First-principles data

crystal	system	method	remark	Ga 2p XPS binding energy shift vs. the mean over Ga atoms in the defect-free film [eV]
low-density a-InGaZnO4 model with ρ = 5.53 g·cm⁻³	Ga atom (with a share of the trapped electrons; neighbours O at 1.86, 1.87 and 1.88 Å; nearest metal Ga at 2.40 Å; 2.53 Å from the defect) at an O vacancy holding one H (charge -1; as H on metal; the missing O was bonded to 1 In and 2 Ga; nearest metals Ga at 1.6 Å, In at 2.1 Å, Ga at 2.5 Å, Zn at 3.4 Å and In at 3.5 Å)	r2SCAN ΔSCF	not checked against measurements; a learned potential made the glass; metals trap two of the electrons, and in HSE06 such forms are almost never as stable as charge +1; includes a lasting rearrangement of the glass; without the cell's charged background, about 0.2 eV higher per unit of positive charge	-0.66
glassy Ga2O3	Ga atom (neighbours O at 1.84, 1.89 and 1.90 Å; H at 1.56 Å; nearest metal Ga at 3.03 Å; 1.56 Å from the defect) at an O vacancy holding one H (charge +1; as H on metal; the missing O was bonded to 3 Ga; nearest metals Ga at 1.9 Å, Ga at 2.2 Å, Ga at 2.3 Å, Ga at 3.3 Å and Ga at 3.7 Å)	LAK ΔSCF on r2SCAN geometries	not checked against measurements; a learned potential made the glass; without the cell's charged background, about 0.2 eV higher per unit of positive charge	0.29